compound & case & method & remark & base-10 logarithm of the uptake rate on Ru(0001) relative to SiOCH at 150 °C \\
\hline
bare Ru(0001) versus methylated amorphous SiO2 (a model of SiOCH), with 2.8 Si-CH3 and 1.4 OH per nm² & initial uptake of tricarbonyl(trimethylenemethane)ruthenium after the inhibitor CF3COOH (100 Pa; a full layer wherever it stays), precursor at 10 Pa & transition-state theory on optB88-vdW//r²SCAN+rVV10 (no better than guessing on published processes) & r2SCAN+rVV10 missed its lab check on sticking probabilities; first steps on ideal surfaces, not a film's selectivity; one patch of a glass that a learned potential made; the slab may have a lower form; this approach missed its lab check on selectivity & -27.7 \\